First-principles data

[HSE06 with spin–orbit coupling] tetragonal MgZrN2 in No. 141, n-type carriers: Seebeck coefficient at 900 K (doping 1e+18 per cm³) = -512 μV/K, Seebeck coefficient at 900 K (doping 1e+19 per cm³) = -316 μV/K, Seebeck coefficient at 900 K (doping 1e+20 per cm³) = -139 μV/K
[HSE06] NaNdSe2 in R-3m, holes: Seebeck coefficient at 900 K (doping 1e+18 per cm³) = 747 μV/K, Seebeck coefficient at 900 K (doping 1e+19 per cm³) = 548 μV/K, Seebeck coefficient at 900 K (doping 1e+20 per cm³) = 351 μV/K, Seebeck coefficient at 900 K (doping 1e+21 per cm³) = 164 μV/K
[r2SCAN with spin–orbit coupling] monoclinic Ga2O3, positive charge carriers (holes): Seebeck coefficient at 900 K (doping 1e+18 per cm³) = 857 μV/K, Seebeck coefficient at 900 K (doping 1e+19 per cm³) = 658 μV/K, Seebeck coefficient at 900 K (doping 1e+20 per cm³) = 460 μV/K, Seebeck coefficient at 900 K (doping 1e+21 per cm³) = 261 μV/K
[r2SCAN with spin–orbit coupling] rhombohedral CsICl2 in No. 166, positive charge carriers (holes): Seebeck coefficient at 900 K (doping 1e+18 per cm³) = 796 μV/K, Seebeck coefficient at 900 K (doping 1e+19 per cm³) = 598 μV/K, Seebeck coefficient at 900 K (doping 1e+20 per cm³) = 399 μV/K, Seebeck coefficient at 900 K (doping 1e+21 per cm³) = 200 μV/K
[HSE06 with spin–orbit coupling] BaSrGeO4 in P212121, electrons: Seebeck coefficient at 900 K (doping 1e+18 per cm³) = -517 μV/K, Seebeck coefficient at 900 K (doping 1e+19 per cm³) = -321 μV/K, Seebeck coefficient at 900 K (doping 1e+20 per cm³) = -143 μV/K
[r2SCAN with spin–orbit coupling] trigonal Ba3SrNb2O9 in No. 164, n-type carriers: Seebeck coefficient at 900 K (doping 1e+18 per cm³) = -780 μV/K, Seebeck coefficient at 900 K (doping 1e+19 per cm³) = -582 μV/K, Seebeck coefficient at 900 K (doping 1e+20 per cm³) = -383 μV/K, Seebeck coefficient at 900 K (doping 1e+21 per cm³) = -185 μV/K
[r2SCAN with spin–orbit coupling] Ca4N2S in Cmcm, electrons: Seebeck coefficient at 900 K (doping 1e+18 per cm³) = -576 μV/K, Seebeck coefficient at 900 K (doping 1e+19 per cm³) = -380 μV/K, Seebeck coefficient at 900 K (doping 1e+20 per cm³) = -202 μV/K, Seebeck coefficient at 900 K (doping 1e+21 per cm³) = -93 μV/K
[r2SCAN+U with spin–orbit coupling] monoclinic Li2NiO3 in No. 12, n-type carriers: Seebeck coefficient at 900 K (doping 1e+18 per cm³) = -830 μV/K, Seebeck coefficient at 900 K (doping 1e+19 per cm³) = -634 μV/K, Seebeck coefficient at 900 K (doping 1e+20 per cm³) = -437 μV/K, Seebeck coefficient at 900 K (doping 1e+21 per cm³) = -247 μV/K
[r2SCAN with spin–orbit coupling] monoclinic K3Rh(C2O4)2Cl2·4H2O in No. 12, positive charge carriers (holes) (remark: The holes are so heavy that they may hop rather than move in bands, which the calculation assumes): Seebeck coefficient at 900 K (doping 1e+18 per cm³) = 807 μV/K, Seebeck coefficient at 900 K (doping 1e+19 per cm³) = 608 μV/K, Seebeck coefficient at 900 K (doping 1e+20 per cm³) = 410 μV/K, Seebeck coefficient at 900 K (doping 1e+21 per cm³) = 215 μV/K
[HSE06 with spin–orbit coupling] monoclinic Y3NTe3 in No. 14, n-type carriers: Seebeck coefficient at 900 K (doping 1e+18 per cm³) = -696 μV/K, Seebeck coefficient at 900 K (doping 1e+19 per cm³) = -498 μV/K, Seebeck coefficient at 900 K (doping 1e+20 per cm³) = -301 μV/K, Seebeck coefficient at 900 K (doping 1e+21 per cm³) = -118 μV/K
[r2SCAN with spin–orbit coupling] ThNBr in P4/nmm, holes: Seebeck coefficient at 900 K (doping 1e+18 per cm³) = 809 μV/K, Seebeck coefficient at 900 K (doping 1e+19 per cm³) = 611 μV/K, Seebeck coefficient at 900 K (doping 1e+20 per cm³) = 413 μV/K, Seebeck coefficient at 900 K (doping 1e+21 per cm³) = 216 μV/K
[HSE06 with spin–orbit coupling] cubic Mg4P6ON12 in No. 217, positive charge carriers (holes): Seebeck coefficient at 900 K (doping 1e+18 per cm³) = 853 μV/K, Seebeck coefficient at 900 K (doping 1e+19 per cm³) = 655 μV/K, Seebeck coefficient at 900 K (doping 1e+20 per cm³) = 457 μV/K, Seebeck coefficient at 900 K (doping 1e+21 per cm³) = 257 μV/K
[r2SCAN with spin–orbit coupling] In4GeSb2Te in I-42m, electrons (remark: The undoped crystal's own electrons and holes change the coefficient by 10 μV/K or more up to 10¹⁸ per cm³ at 600 K and up to 10¹⁹ at 900 K, and the second set's often at heavier doping and lower temperature too. Those values hang on the gap, and on giving electrons and holes the same relaxation time. r2SCAN usually makes a gap too narrow. HSE06 gives these bands a gap of 0.22 eV): Seebeck coefficient at 900 K (doping 1e+18 per cm³) = -82 μV/K, Seebeck coefficient at 900 K (doping 1e+19 per cm³) = -118 μV/K
[HSE06 with spin–orbit coupling] trigonal BaSr2MgSi2O8 in No. 164, n-type carriers: Seebeck coefficient at 900 K (doping 1e+18 per cm³) = -525 μV/K, Seebeck coefficient at 900 K (doping 1e+19 per cm³) = -329 μV/K, Seebeck coefficient at 900 K (doping 1e+20 per cm³) = -151 μV/K
[r2SCAN with spin–orbit coupling] BaO in P63/mmc, electrons: Seebeck coefficient at 900 K (doping 1e+18 per cm³) = -583 μV/K, Seebeck coefficient at 900 K (doping 1e+19 per cm³) = -388 μV/K, Seebeck coefficient at 900 K (doping 1e+20 per cm³) = -217 μV/K, Seebeck coefficient at 900 K (doping 1e+21 per cm³) = -104 μV/K
[r2SCAN with spin–orbit coupling] Mo3Al8 in C2/m, electrons (remark: The undoped crystal's own electrons and holes change the coefficient by 10 μV/K or more up to 10²⁰ per cm³ at 300 K, up to 10²⁰ at 600 K and up to 10²⁰ at 900 K, and the second set's often at heavier doping and lower temperature too. Those values hang on the overlap, and on giving electrons and holes the same relaxation time. HSE06 gives these bands a gap of 0.18 eV): Seebeck coefficient at 900 K (doping 1e+18 per cm³) = -58 μV/K, Seebeck coefficient at 900 K (doping 1e+19 per cm³) = -60 μV/K, Seebeck coefficient at 900 K (doping 1e+20 per cm³) = -73 μV/K, Seebeck coefficient at 900 K (doping 1e+21 per cm³) = -63 μV/K
[r2SCAN with spin–orbit coupling] cubic Tl3NbS4 in No. 217, positive charge carriers (holes): Seebeck coefficient at 900 K (doping 1e+18 per cm³) = 773 μV/K, Seebeck coefficient at 900 K (doping 1e+19 per cm³) = 575 μV/K, Seebeck coefficient at 900 K (doping 1e+20 per cm³) = 377 μV/K, Seebeck coefficient at 900 K (doping 1e+21 per cm³) = 183 μV/K
[HSE06 with spin–orbit coupling] orthorhombic ScNbCo2Bi2 in No. 31, n-type carriers: Seebeck coefficient at 900 K (doping 1e+18 per cm³) = -498 μV/K, Seebeck coefficient at 900 K (doping 1e+19 per cm³) = -550 μV/K, Seebeck coefficient at 900 K (doping 1e+20 per cm³) = -356 μV/K, Seebeck coefficient at 900 K (doping 1e+21 per cm³) = -166 μV/K
[HSE06 with spin–orbit coupling] tetragonal Ti2GeO6 in No. 136, n-type carriers: Seebeck coefficient at 900 K (doping 1e+18 per cm³) = -705 μV/K, Seebeck coefficient at 900 K (doping 1e+19 per cm³) = -507 μV/K, Seebeck coefficient at 900 K (doping 1e+20 per cm³) = -311 μV/K, Seebeck coefficient at 900 K (doping 1e+21 per cm³) = -132 μV/K
[r2SCAN with spin–orbit coupling] tetragonal Hg4BeSe5 in No. 82, n-type carriers (remark: The undoped crystal's own electrons and holes change the coefficient by 10 μV/K or more up to 10¹⁸ per cm³ at 600 K and up to 10¹⁹ at 900 K, and the second set's often at heavier doping and lower temperature too. Those values hang on the gap, and on giving electrons and holes the same relaxation time. r2SCAN usually makes a gap too narrow. HSE06 gives these bands a gap of 0.50 eV): Seebeck coefficient at 900 K (doping 1e+18 per cm³) = -87 μV/K, Seebeck coefficient at 900 K (doping 1e+19 per cm³) = -102 μV/K
[r2SCAN with spin–orbit coupling] rhombohedral Sc2Te3 in No. 148, positive charge carriers (holes) (remark: The undoped crystal's own electrons and holes change the coefficient by 10 μV/K or more up to 10¹⁸ per cm³ at 300 K, up to 10¹⁹ at 600 K and up to 10²⁰ at 900 K, and the second set's often at heavier doping and lower temperature too. Those values hang on the gap, and on giving electrons and holes the same relaxation time. r2SCAN usually makes a gap too narrow. HSE06 gives these bands a gap of 0.56 eV): Seebeck coefficient at 900 K (doping 1e+18 per cm³) = 102 μV/K, Seebeck coefficient at 900 K (doping 1e+19 per cm³) = 114 μV/K, Seebeck coefficient at 900 K (doping 1e+20 per cm³) = 128 μV/K
[HSE06 with spin–orbit coupling] half-Heusler HfRhSb in No. 216, n-type carriers: Seebeck coefficient at 900 K (doping 1e+18 per cm³) = -770 μV/K, Seebeck coefficient at 900 K (doping 1e+19 per cm³) = -576 μV/K, Seebeck coefficient at 900 K (doping 1e+20 per cm³) = -378 μV/K, Seebeck coefficient at 900 K (doping 1e+21 per cm³) = -187 μV/K
[HSE06 with spin–orbit coupling] t-ZrO2, n-type carriers: Seebeck coefficient at 900 K (doping 1e+18 per cm³) = -654 μV/K, Seebeck coefficient at 900 K (doping 1e+19 per cm³) = -457 μV/K, Seebeck coefficient at 900 K (doping 1e+20 per cm³) = -268 μV/K, Seebeck coefficient at 900 K (doping 1e+21 per cm³) = -145 μV/K
[HSE06 with spin–orbit coupling] rhombohedral Tl2O in No. 166, positive charge carriers (holes): Seebeck coefficient at 900 K (doping 1e+18 per cm³) = 204 μV/K, Seebeck coefficient at 900 K (doping 1e+19 per cm³) = 513 μV/K, Seebeck coefficient at 900 K (doping 1e+20 per cm³) = 332 μV/K, Seebeck coefficient at 900 K (doping 1e+21 per cm³) = 154 μV/K